compound & symmetry & system & functional & remark & work function [eV] \\
\hline
ScAuIn & P63/mmc & (10-10) surface, 12.4 Å film & SOGGA & - & 3.11 \\
intermetallic Sr$_{2}$Pd$_{2}$Zn$_{3}$ & C2/m & (110) surface plane, 11.4 Å film & DFT-HSE06 & - & 2.68 \\
La$_{6}$In$_{2}$Sb (lanthanum indium antimonide) & - & (10$\bar{1}$0)-oriented slab, about 8 Å thick (on the ordered crystal's own axes), with Ga for the outermost In & vdW-DF3-opt2 & - & 3.20 \\
intermetallic Zr$_{5}$Fe$_{4}$Co & P4/mmm & (110) surface plane, 8.8 Å film & DFT-HSE06 & doubtful & 4.10 \\
InSnSb (indium tin antimonide) & R3m & (11$\bar{2}$0) surface plane, 6.3 Å film & DFT-HSE06 & - & 4.05 \\
Ca5PdAu4 & - & (110) film, about 8 Å thick, with Li for the outermost Au & DFT-HSE06 & - & 3.20 \\
intermetallic Zr$_{4}$PtZn & C2/m & (100) surface plane, 16.3 Å film & DFT-PBEsol & - & 4.15 \\
C$_{2}$PS$_{3}$Y$_{6}$ & C2/m & (010) surface plane, 11.3 Å film & vdW-DF2 & - & 2.28 \\
AsLaPdRhSb & - & (100)-oriented slab, about 9 Å thick (on the ordered crystal's own axes), with Ir for the outermost Rh & DFT (LDA) & - & 4.36 \\
Ba$_{2}$Pd$_{6}$AlSb (barium palladium aluminum antimonide) & R$\bar{3}$m & (11$\bar{2}$0) surface plane, 13.7 Å film & DFT-r2SCAN & doubtful: the cells may differ in a second way, such as a distortion that only some of them made, so their differences needn't come from the stated change & 3.92 \\
Ba3Au3Ag2 & Cmcm & (110) surface, 8.8 Å film & DFT-HSE06 & - & 2.38 \\
Ba$_{2}$F$_{2}$Fe$_{2}$OSe$_{2}$ & I4/mmm & (100) surface plane, 8.2 Å film & DFT-PBEsol & - & 3.21 \\